Calculated properties

Compound, Space group, Functional, Js [T], Fermi-level spin polarization [%]
ZrCrMn, "Imma, No. 74", r2SCAN, 0.006, 12